Simulation summary

| crystal | symmetry | theory | remark | ΔH_mix relative to MgPt2Zn3 (P6/mmm) and MgCu2Zn3 (P6/mmm) [meV per atom] |
|---|---|---|---|---|
| Zn3PtCuMg | Amm2 | WC | doubtful: it includes the strain energy of another functional's geometry | -23.63 |
| Zn6PtCu3Mg2 | Imm2 | r2SCAN+SOC | doubtful | -9.925 |